Computed values

r2SCAN ΔSCF on r2SCAN+rVV10 geometries run on bare C54-TiSi2(001), N atom (in C6H18N3Ti; bonded to 2 C and Ti) of reacted TiCp(NMe2)3 (split into C6H18N3Ti (on Si and Ti) and C5H5 (on Ti)), coverage 0.64 per nm² (remark: not checked against measurements; the thin slab distorts; the surface is metastable, as it has a lower form; other products may be lower; a charge-transfer final state, so the main line may lie higher) finished: core-level N 1s binding-energy shift (relative to N bonded to 2 C and Ti in gaseous TiCp(NMe2)3, after adding the adsorbate-free surface's work function) = -1.13 eV, final-state (screening) part of the N 1s shift (relative to N bonded to 2 C and Ti in gaseous TiCp(NMe2)3, after adding the adsorbate-free surface's work function) = -1.79 eV